DFT (PBE) gives ordered Ge₁.₅Si₁.₅N₄ (Pm) (-1.2% (100) biaxial strain) a d_max from Si to its first coordination shell of 1.771 Å and an out-of-plane strain normal to (100) of 0.981 %.
DFT (PBEsol) predicts that SnSi2 (Cm) (+2.4% uniaxial strain along [100]) has a d_max from Si to its first coordination shell of 2.595 Å and a ⟨ε_⊥⟩ of -0.604 %.
DFT (PBEsol) gives ZrMoPt4Si6 (Pm) (+1.5% uniaxial strain along [001]) a d_max from Si to its first coordination shell of 2.897 Å and a ⟨ε_⊥⟩ of -0.459 %.
DFT (PBEsol) gives ordered Si₀.₅Ge₀.₅ (Pmma) (+2% (010) biaxial strain) a d_max from Si to its first coordination shell of 2.421 Å and an out-of-plane strain normal to (010) of -0.955 %.
DFT (PBEsol) predicts that Mg2GeSiN4 (P21) (-0.5% biaxial strain in the (010) plane) has a d_max from Si to its first coordination shell of 1.763 Å and an out-of-plane strain normal to (010) of 0.319 %.
DFT (PBEsol) gives ordered Sn₀.₂₅Si₀.₇₅O₂ (C2/m) (-1% [010] uniaxial strain) a d_max from Si to its first coordination shell of 1.892 Å and a ⟨ε_⊥⟩ of 0.330 %.
DFT (PBEsol) gives tungsten titanium silicide (WTi₃Si₄) (Pmm2) (+0.5% (010) biaxial strain) a d_max from Si to its first coordination shell of 2.987 Å and an out-of-plane strain normal to (010) of -0.359 %.
DFT (PBEsol) gives Co3GeSi2 (Cmmm) (+1% biaxial strain in the (010) plane) a d_max from Si to its first coordination shell of 2.833 Å and an out-of-plane strain normal to (010) of -1.240 %.
r2SCAN meta-GGA predicts that TiTaGe₂Si₂ (F222) (-2.25% [100] uniaxial strain) has a d_max from Si to its first coordination shell of 3.324 Å and a ⟨ε_⊥⟩ of 0.377 %.
DFT-LDA predicts that ordered Zr₀.₅Ti₀.₅Ge₀.₅Si₁.₅ (C2) (+1% (001) biaxial strain) has a d_max from Si to its first coordination shell of 3.326 Å and an out-of-plane strain normal to (001) of -0.300 %.
DFT (PBE) predicts that ZrNiSi2 (Pmn21) (-0.8% biaxial strain in the (001) plane) has a d_max from Si to its first coordination shell of 2.956 Å and an out-of-plane strain normal to (001) of 0.729 %.
DFT (PBEsol) predicts that SnSiO4 (Cmmm) (+1.5% biaxial strain in the (001) plane) has a d_max from Si to its first coordination shell of 1.861 Å and an out-of-plane strain normal to (001) of -0.951 %.